Calculated properties

[PET-MAD-S 1.6 (machine-learned potential)] tetragonal ordered Mg0.5Zn0.5O (P4/mmm), -1.5% [110] uniaxial strain: energy relative to the unstrained cell = 1.439 meV/atom, uniaxial stress, positive in tension = -3.314 GPa
[MACE-MPA-0 (machine-learned potential)] D019 Ni3Sn, -1.2% [1-100] uniaxial strain: energy relative to the unstrained cell = 1.029 meV/atom, uniaxial stress, positive in tension = -2.139 GPa
[DFT-PBEsol] rhombohedral Li3MoO3F3 (R3), +1% equibiaxial strain in (0001): energy relative to the unstrained cell = 0.867 meV/atom, mean in-plane stress, positive in tension = 1.337 GPa
[SevenNet-0 (machine-learned potential)] rhombohedral PbSnSSe (R3m), -1% equibiaxial strain in (0001): energy relative to the unstrained cell = 0.719 meV/atom, mean in-plane stress, positive in tension = -0.415 GPa
[DFT-r2SCAN] rhombohedral YSc2AlN4 (R-3m), +0.8% equibiaxial strain in (10-10): energy relative to the unstrained cell = 1.904 meV/atom, mean in-plane stress, positive in tension = 3.293 GPa
[mBEEF] Cd2Si2PSbAs2 (C2), +2% uniaxial strain along [010], other dimensions held: energy relative to the unstrained cell = 2.689 meV/atom, uniaxial stress, positive in tension = 1.966 GPa
[DFT-PBEsol] rhombohedral MgAl2SnO6 (R3), under biaxial strain of +1.5% in the (0001) plane, other dimensions fixed: energy relative to the unstrained cell = 6.839 meV/atom, mean in-plane stress, positive in tension = 7.241 GPa
[rigid-ion Morse (force field)] high-temperature hexagonal BaAl2O4, [1-100]–[0001] shear strain: +3.6%: energy relative to the unstrained cell = 0.365 meV/atom, shear stress = 0.252 GPa
[DFT-r2SCAN] tetragonal TaP (I41md), -1.6% [110] uniaxial strain: energy relative to the unstrained cell = 5.213 meV/atom, uniaxial stress, positive in tension = -6.698 GPa
[r2SCAN+D3(BJ)] CaC2N2Se2 (C2/c), +2.4% uniaxial strain along [010]: energy relative to the unstrained cell = 1.266 meV/atom, uniaxial stress, positive in tension = 0.918 GPa
[PET-OMat-S (machine-learned potential)] rhombohedral LiIrBi2O6 (R3), under biaxial strain of -3.6% in the (11-20) plane, other dimensions fixed: energy relative to the unstrained cell = 16.41 meV/atom, mean in-plane stress, positive in tension = -6.089 GPa
[GFN1-xTB (tight binding)] cubic Cu7Ge (Fm-3m), [110]–[001] shear strain: +1.5%: energy relative to the unstrained cell = 0.290 meV/atom, shear stress = 0.392 GPa
[MEAM (force field)] B19 MoPt, -0.5% [001] uniaxial strain: energy relative to the unstrained cell = 0.324 meV/atom, uniaxial stress, positive in tension = -1.427 GPa
[SevenNet-l3i5 (machine-learned potential)] tetragonal MoPd4 (I4/m), +1% equibiaxial strain in (001): energy relative to the unstrained cell = 0.904 meV/atom, mean in-plane stress, positive in tension = 0.938 GPa
[r2SCAN+D4] MgCd4O5 (I-4), -1.5% uniaxial strain along [001]: energy relative to the unstrained cell = 0.277 meV/atom, uniaxial stress, positive in tension = -0.366 GPa
[PET-OMat-S (machine-learned potential)] RhAg4 (I4/m), +1.2% uniaxial strain along [001]: energy relative to the unstrained cell = 0.444 meV/atom, uniaxial stress, positive in tension = 0.724 GPa